Calculated properties

ferroelectric LiTaO3 [R3c], Ni on Ta's site, with the pure elements as reservoirs by rev-vdW-DF2 with HSE06 band edges (remark: not checked against measurements) -> formation energy with Fermi level in mid gap 9.00 eV, most stable charge with Fermi level in mid gap -2 e
luzonite Ga3AlAs4, Si at the Al position, an ordered alloy, with the pure elements as reservoirs by r2SCAN with HSE06 band edges (remark: not checked against measurements) -> formation energy with Fermi level in mid gap 1.33 eV, most stable charge with Fermi level in mid gap 1 e
wurtzite BeO [P63mc], Se on O's site, with the pure elements as reservoirs by HSE06 (remark: not checked against measurements) -> formation energy with Fermi level in mid gap 8.54 eV, most stable charge with Fermi level in mid gap 0.00 e, formation energy with Fermi level at valence band top (charge +4) 2.91 eV, formation energy with Fermi level at valence band top (charge +2) 4.53 eV, formation energy with Fermi level at valence band top (charge +1) 6.33 eV, formation energy with Fermi level at valence band top (charge 0) 8.54 eV
hexagonal CdSe, Ni at the Cd position, with the pure elements as reservoirs by r2SCAN+rVV10 with HSE06 band edges (remark: not checked against measurements) -> formation energy with Fermi level in mid gap 1.43 eV, most stable charge with Fermi level in mid gap 0.00 e
ZnSe, Te at the Se position, with the pure elements as reservoirs by rev-vdW-DF2 with HSE06 band edges (remark: not checked against measurements) -> formation energy with Fermi level in mid gap 0.77 eV, most stable charge with Fermi level in mid gap 0.00 e
cristobalite-like GeSe2 [I-42d], Pb at the Ge position, with the pure elements as reservoirs by rev-vdW-DF2 with HSE06 band edges (remark: not checked against measurements) -> formation energy with Fermi level in mid gap 0.79 eV, most stable charge with Fermi level in mid gap 0.00 e
zinc blende BAs, Li at the B position, with the pure elements as reservoirs by rev-vdW-DF2 with HSE06 band edges (remark: not checked against measurements) -> formation energy with Fermi level in mid gap 1.80 eV, most stable charge with Fermi level in mid gap -1 e
MgZn7Se8 [F-43m], O in an interstitial position, an ordered alloy, with the pure elements as reservoirs by HSE06 (remark: a lower state may be missing; not checked against measurements) -> formation energy with Fermi level in mid gap -0.02 eV, most stable charge with Fermi level in mid gap 0.00 e, formation energy with Fermi level at valence band top (charge 0) -0.02 eV, formation energy with Fermi level at valence band top (charge -2) 3.44 eV
bixbyite Sc2O3, Ag in an interstitial position, with the pure elements as reservoirs by HSE06 (remark: a lower state may be missing; not checked against measurements) -> formation energy with Fermi level in mid gap 4.58 eV, most stable charge with Fermi level in mid gap 1 e, formation energy with Fermi level at valence band top (charge +3) 0.08 eV, formation energy with Fermi level at valence band top (charge +2) 0.71 eV, formation energy with Fermi level at valence band top (charge +1) 1.72 eV
HfZrO4 [P-1], Pt at the Zr position, an ordered alloy, with the pure elements as reservoirs by HSE06 (remark: a hybrid suits this metal reservoir poorly; not checked against measurements) -> formation energy with Fermi level in mid gap 10.44 eV, most stable charge with Fermi level in mid gap 0.00 e, formation energy with Fermi level at valence band top (charge +2) 9.28 eV, formation energy with Fermi level at valence band top (charge +1) 9.60 eV, formation energy with Fermi level at valence band top (charge 0) 10.44 eV, formation energy with Fermi level at valence band top (charge -2) 16.35 eV
Ga7AlAs8 [F-43m], Cr on Al's site, an ordered alloy, with the pure elements as reservoirs by rev-vdW-DF2 with HSE06 band edges (remark: not checked against measurements) -> formation energy with Fermi level in mid gap 2.13 eV, most stable charge with Fermi level in mid gap 0.00 e
ScAl7N8 [Cm], Cd at the Sc position, an ordered alloy, with the pure elements as reservoirs by rev-vdW-DF2 with HSE06 band edges (remark: not checked against measurements) -> formation energy with Fermi level in mid gap 4.94 eV, most stable charge with Fermi level in mid gap -1 e
zinc blende BP [F-43m], Mn in an interstitial position, with the pure elements as reservoirs by r2SCAN with HSE06 band edges (remark: a lower state may be missing; not checked against measurements) -> formation energy with Fermi level in mid gap 3.75 eV, most stable charge with Fermi level in mid gap 0.00 e
tetragonal PbTiO3 [P4mm], Br on O's site, on the 1b site with 1 Ti neighbours at a mean 1.76 Å, with the pure elements as reservoirs by rev-vdW-DF2 with HSE06 band edges (remark: not checked against measurements) -> formation energy with Fermi level in mid gap 3.21 eV, most stable charge with Fermi level in mid gap 1 e
zircon (ZrSiO4), K at the Si position, with the pure elements as reservoirs by r2SCAN with HSE06 band edges (remark: not converged with the cell's size; not checked against measurements) -> formation energy with Fermi level in mid gap 10.98 eV, most stable charge with Fermi level in mid gap -3 e
InAl3P4 [P-43m], Ni at the In position, an ordered alloy, with the pure elements as reservoirs by rev-vdW-DF2 with HSE06 band edges (remark: not checked against measurements) -> formation energy with Fermi level in mid gap 1.44 eV, most stable charge with Fermi level in mid gap -1 e
InSb, Cd at the In position, with the pure elements as reservoirs by rev-vdW-DF2 with HSE06 band edges (remark: an unsure finite-size correction; not checked against measurements) -> formation energy with Fermi level in mid gap 0.47 eV, most stable charge with Fermi level in mid gap -1 e
ZnO, P at the O position, with the pure elements as reservoirs by rev-vdW-DF2 with HSE06 band edges (remark: an unsure finite-size correction; not checked against measurements) -> formation energy with Fermi level in mid gap 4.42 eV, most stable charge with Fermi level in mid gap 3 e
ceria (CeO2) [Fm-3m], interstitial K, with the pure elements as reservoirs by HSE06 (remark: a lower state may be missing; not checked against measurements) -> formation energy with Fermi level in mid gap 1.98 eV, most stable charge with Fermi level in mid gap 1 e, formation energy with Fermi level at valence band top (charge +1) 0.17 eV, formation energy with Fermi level at valence band top (charge 0) 3.11 eV
Zn4SeS3 [P-43m], H on S's site, an ordered alloy, with the pure elements as reservoirs by rev-vdW-DF2 with HSE06 band edges (remark: not checked against measurements) -> formation energy with Fermi level in mid gap 3.00 eV, most stable charge with Fermi level in mid gap 1 e
BiSbTe3 [P2/m], Hf at the Sb position, an ordered alloy, with the pure elements as reservoirs by rev-vdW-DF2 with HSE06 band edges (remark: an unsure finite-size correction; not checked against measurements) -> formation energy with Fermi level in mid gap -1.53 eV, most stable charge with Fermi level in mid gap 1 e
Si2CN4 [Aea2], Be at the C position, with the pure elements as reservoirs by r2SCAN with HSE06 band edges (remark: not converged with the cell's size; not checked against measurements) -> formation energy with Fermi level in mid gap 2.06 eV, most stable charge with Fermi level in mid gap -1 e
B3 AlP, Mn in an interstitial position, with the pure elements as reservoirs by rev-vdW-DF2 with HSE06 band edges (remark: a lower state may be missing; not checked against measurements) -> formation energy with Fermi level in mid gap 1.65 eV, most stable charge with Fermi level in mid gap 1 e
In3AlAs4 [P-43m], Mn at the Al position, an ordered alloy, with the pure elements as reservoirs by rev-vdW-DF2 with HSE06 band edges (remark: not checked against measurements) -> formation energy with Fermi level in mid gap 1.66 eV, most stable charge with Fermi level in mid gap -1 e
InAl3As4 [P-43m], Bi at the In position, an ordered alloy, with the pure elements as reservoirs by rev-vdW-DF2 with HSE06 band edges (remark: not checked against measurements) -> formation energy with Fermi level in mid gap 1.82 eV, most stable charge with Fermi level in mid gap 0.00 e
MgZn3Se4 [P-43m], Ag at the Mg position, an ordered alloy, with the pure elements as reservoirs by r2SCAN with HSE06 band edges (remark: not checked against measurements) -> formation energy with Fermi level in mid gap 3.03 eV, most stable charge with Fermi level in mid gap -1 e
rhombohedral Bi2Se3 [R-3m], Hf on Bi's site, with the pure elements as reservoirs by HSE06 (remark: a hybrid suits this metal reservoir poorly; not checked against measurements) -> formation energy with Fermi level in mid gap -3.32 eV, most stable charge with Fermi level in mid gap 1 e, formation energy with Fermi level at valence band top (charge +1) -3.74 eV
zinc-blende ZnS [F-43m], Gd on Zn's site, with the pure elements as reservoirs by rev-vdW-DF2 with HSE06 band edges (remark: the guest's 4f shell is frozen; not checked against measurements) -> formation energy with Fermi level in mid gap -1.39 eV, most stable charge with Fermi level in mid gap 1 e
MgZnSe2 [P-4m2], O at the Se position, an ordered alloy, with the pure elements as reservoirs by r2SCAN+rVV10 with HSE06 band edges (remark: not checked against measurements) -> formation energy with Fermi level in mid gap -1.21 eV, most stable charge with Fermi level in mid gap 0.00 e
Al4Sb3As [P-43m], Cr at the Al position, an ordered alloy, with the pure elements as reservoirs by rev-vdW-DF2 with HSE06 band edges (remark: not checked against measurements) -> formation energy with Fermi level in mid gap 1.96 eV, most stable charge with Fermi level in mid gap 0.00 e
Ge4Se3S [P-1], Cr at the Ge position, an ordered alloy, on the 2i site with 1 S + 2 Se neighbours at a mean 2.53 Å, with the pure elements as reservoirs by r2SCAN+rVV10 with HSE06 band edges (remark: not checked against measurements) -> formation energy with Fermi level in mid gap -0.32 eV, most stable charge with Fermi level in mid gap 0.00 e
CuAu-ordered GaAlAs2 [P-4m2], I at the As position, an ordered alloy, with the pure elements as reservoirs by HSE06 (remark: not checked against measurements) -> formation energy with Fermi level in mid gap 1.87 eV, most stable charge with Fermi level in mid gap 2 e, formation energy with Fermi level at valence band top (charge +2) 0.03 eV, formation energy with Fermi level at valence band top (charge 0) 2.94 eV